First-principles data

Task: estimate the r2SCAN+rVV10 result for an Al atom (bonded to 3 H and N, and to O of the surface) of intact adsorbed AlH3(NEtMe2) on (101) face of alpha-cristobalite SiO2 carrying 4.9 hydroxyls per square nanometre as single silanols (surface coverage 0.61 nm⁻²).
Answer: distance from Al to its nearest bonded H neighbour 1.59 Å, length of the longest aluminum–hydrogen bond 1.65 Å, bonded Al–N distance 2.12 Å, adsorbate–surface Al–O bond length 2.25 Å and vertical position with respect to the top non-H surface atom prior to adsorption 1.4 Å